Q: What does DFT-PBEsol give for B19 WIr ((001)-plane biaxial strain: +0.75%)?
A: The longest W–neighbour distance in the first coordination sphere is 2.785 Å and the (001) out-of-plane strain is -0.462 %.